Simulation summary

hybrid DFT (HSE06) predicts that Al at the Si position next to Mg at the Si position (Al$_{\mathrm{Si}}$–Mg$_{\mathrm{Si}}$) in 4H-SiC (most stable geometry for each charge state) (remark: the spin is unsure; not checked against measurements) has a change in formation energy at a hydrostatic volume change of -1.5% (charge -1, Fermi level at the valence band top) of 246 meV, a change in formation energy at a hydrostatic volume change of +1.5% (charge -1, Fermi level at the valence band top) of -245 meV, a change in formation energy at -2% biaxial strain in the (001) plane (charge -1, Fermi level at the valence band top) of 565 meV, a change in formation energy at +2% biaxial strain in the (001) plane (charge -1, Fermi level at the valence band top) of -772 meV, a change in formation energy at -1% strain under uniaxial stress along [100] in the most favourable orientation (charge -1, Fermi level at the valence band top) of 36 meV and a change in formation energy at +1% strain under uniaxial stress along [100] in the most favourable orientation (charge -1, Fermi level at the valence band top) of -205 meV.